First-principles data

We ran DFT-PBEsol on Al3P2As [P3m1] and found that its c13 is 41.67 GPa, its c33 is 154.8 GPa, its c44 is 38.06 GPa, its νH is 0.269, its Vickers hardness HV from an empirical formula is 6.532 GPa and its polycrystalline longitudinal sound velocity is 6.996 km/s.
We ran DFT-PBE on tetragonal SiGe₂C [#115] (uniaxial strain ε = +1.5% along [100]) (remark: without LO-TO splitting) and found that its maximum zone-center phonon frequency (no LO-TO splitting) is 546 cm^-1.
We ran DFT-PBE on monoclinic Pt₂Sn₂S₇Se [#8] (-3% strain along [010], no Poisson relaxation) and found that its avg. NN distance rNN is 2.436 Å, its shortest Sn–neighbor distance in the first coordination shell is 2.566 Å and its d_max from Sn to its first coordination shell is 2.692 Å.
We ran DFT-HSE06 on tetragonal zinc monoxide [#123] ((001)-plane biaxial strain: +1.2%) (remark: doubtful: the step to a band edge, which was taken from another method's bands, may not hold here) and found that its calculated minimum vertical band gap is 3.396 eV. In experiments on unstrained ZnO (P63mc), the band gap is 3.37 eV (300 K).
When orthorhombic Sc₃CoC₄ (scandium cobalt carbide) [#71] ((001)-plane biaxial strain: +3%) is calculated with DFT-PBEsol, the d_max from Co to its first coordination shell is 2.055 Å and the strain along the (001) plane normal is -1.635 %.
When tetragonal vanadium(IV) oxide [#139] ((100)-plane biaxial strain: +1%) is calculated with DFT-r2SCAN, the lattice parameter c is 5.851 Å, the mass density is 1.977 g cm⁻³, the avg. NN distance rNN is 1.769 Å, the shortest V–neighbor distance in the first coordination shell is 1.767 Å, the d_max from V to its first coordination shell is 1.775 Å and the strain along the (100) plane normal is -2.818 %. Experiment gives unstrained VO2 (P21/c) a density of 4.65 g/cm³.
When MoIrO6 [P4/mmm] is calculated with DFT-PBEsol, the calculated band gap Eg is 0.0 eV.
When rhombohedral GeSi₁₃ [#146] is calculated with HSE03, the calculated minimum vertical band gap is 1.909 eV.
We ran r²SCAN+D3(BJ)-ATM on tetragonal TiZrCaSrO₆ [#112] (uniaxial strain ε = +1% along [001]) and found that its calculated minimum vertical band gap is 3.209 eV.
We ran PBEsol+SOC on rock-salt LaTe [Fm-3m] and found that its DOS within ~0.2 eV of EF is 0.732 states/eV per atom and its Fermi-surface average of vF is 6.035 10⁵ m/s.
When a sheet of Hf2Se3S3 is calculated with r²SCANh, the calculated minimum vertical band gap is 1.343 eV.
When wurtzite zinc monosulfide ((11-20)-plane biaxial strain: -1.2%) is calculated with DFT-PBE, the a is 3.821 Å, the lattice parameter c is 6.232 Å, the mass density is 4.062 g cm⁻³, the avg. NN distance rNN is 2.343 Å, the shortest S–neighbor distance in the first coordination shell is 2.343 Å and the d_max from S to its first coordination shell is 2.351 Å. Measurements on unstrained ZnS (wurtzite 2H, P63mc) find a density of 4.09 g/cm³ (X-ray density). Measurements on unstrained ZnS (wurtzite, P63mc) find a = 3.82, c = 6.25 Å.
When GeSiO4 [I-4m2] is calculated with DFT-PBEsol, the min. optical phonon freq. at Γ (imag. as negative) is 256.8 cm^-1 and the orientationally averaged electronic relative permittivity εr,∞ is 3.611.
When rock-salt titanium(III) nitride is calculated with RPBE, the enthalpy of formation is -1.5 eV/atom. In experiments on it, the formation enthalpy is -80 kcal/mol (298 K).
We ran DFT (LDA) on tetragonal SrCaNb₂O₆ (strontium calcium niobium oxide) [#123] and found that its DOS within ~0.2 eV of EF is 0.250 states/eV per atom.
When Nb2V2CN3 [Imm2] (-3% uniaxial strain along [001]) is calculated with DFT-r2SCAN, the calculated band gap Eg is 0.0 eV.
When trigonal Ti₃Mo₃Al₂C₄ (titanium molybdenum aluminum carbide) [#156] is calculated with TPSS, the calculated band gap Eg is 0.0 eV.
We ran PBE+D3 on monoclinic GePb₅C₅Sn [#8] ((001)-plane biaxial strain: +3%) and found that its V/N is 22 Å^3/atom.
When monoclinic Cd₂ZnTe₃ (cadmium zinc telluride) [#8] (uniaxial strain ε = +1% along [001]) is calculated with BLYP+D3, the CBM effective mass is 0.05 mₑ.
We ran DFT-PBE on trigonal InScN₂ (indium scandium nitride) [#156] and found that its CBM effective mass is 0.21 mₑ.
We ran DFT-PBEsol on monoclinic InAlO₃ (indium aluminum oxide) [#8] ((001) plane strained biaxially by -3%, remaining dimensions unchanged) and found that its avg. NN distance rNN is 1.884 Å, its shortest O–neighbor distance in the first coordination shell is 1.759 Å and its d_max from O to its first coordination shell is 2.188 Å.
When L12 Cu₃Pd [#221] is calculated with DFT-PBE, the DOS within ~0.2 eV of EF is 0.391 states/eV per atom, the Fermi-surface average of vF is 6.781 10⁵ m/s, the unscreened plasma energy averaged over polarisation directions is 6.860 eV and the ρ × λ (directional average) is 8.202 10⁻¹⁶ Ω m².
When PbSi4CGe4 [Imm2] (+3% biaxial strain in the (001) plane) is calculated with DFT-r2SCAN, the V/N is 21 Å^3/atom.
When hexagonal Lu-La-Ni compound LuLa₆Ni₃ [#186] is calculated with DFT-PBE, the V/N is 28 Å^3/atom.
We ran PET-OMat-S (machine-learned potential) on a free-standing 2D crystal of H₂ZnO₂ (isotropic in-plane strain of +0.5%) and found that its total energy per atom referenced to zero strain is 0.229 meV atom⁻¹ and its mean in-plane stress (σxx + σyy)/2 (negative in compression) is 0.407 N/m.
We ran SevenNet-l3i5 (machine-learned potential) on cubic Li-La compound Li₂La [#227] and found that its bulk modulus B0 is 24 GPa.
We ran DFT-PBEsol on trigonal HfTiNbN₃ (hafnium titanium niobium nitride) [#164] (P-3m1 ordering, 33% unlike pairs) and found that its enthalpy of formation is -1.7 eV/atom.
When trigonal CdMg₂O₃ (cadmium magnesium oxide) [#156] is calculated with PET-OMat-S (machine-learned potential), the V/N is 14 Å^3/atom.
We ran DFT-PBE on FeAl2F9 [P-3m1] (-2% biaxial strain in the (0001) plane) and found that its magnetic moment is 0.4 Bohr magnetons per atom.
When trigonal CrNbCN [#156] (keeping the NbMoCN lattice) is calculated with DFT-r2SCAN (remark: doubtful), the DOS within ~0.2 eV of EF is 0.518 states/eV per atom and the Fermi-surface average of vF is 2.297 10⁵ m/s.
We ran DFT-r2SCAN on monoclinic Au-In-Ag compound Au₃In₂Ag [#12] (pressure: 2 GPa) and found that its DOS within ~0.2 eV of EF is 0.268 states/eV per atom.
When rock-salt scandium monophosphide [#225] (pressure: 4 GPa) is calculated with DFT-PBEsol, the calculated band gap Eg is 0.0 eV. In experiments on ScP (Fm-3m) at ambient pressure, the band gap is 1.1 eV.